Computed values

Within anisotropic Eliashberg theory in r2SCAN, PdV2S6 (C2/m) (spin-orbit: if heavy) is found to have an anisotropic Migdal–Eliashberg critical temperature Tc (r²SCAN, SOC-corrected where applicable) of 0.0 K.
Sc4S3 (Cmmm) was studied in anisotropic Eliashberg theory in r2SCAN, where its anisotropic Migdal–Eliashberg critical temperature Tc (r²SCAN, SOC-corrected where applicable) equals 0.3 K.
ScNb5C6 (P-3m1) (spin-orbit: if heavy) was studied in anisotropic Eliashberg theory in r2SCAN, where its anisotropic Migdal–Eliashberg critical temperature Tc (r²SCAN, SOC-corrected where applicable) equals 12.3 K.
Within anisotropic Eliashberg theory in r2SCAN, Ti3C2N (Immm) is found to have an anisotropic Migdal–Eliashberg critical temperature Tc (r²SCAN, SOC-corrected where applicable) of 0.6 K.